Compound	Symmetry	Method	Formation energy from the elements [eV atom⁻¹]
F$_6$ScY	Fm-3m	r2SCAN+U	-4.33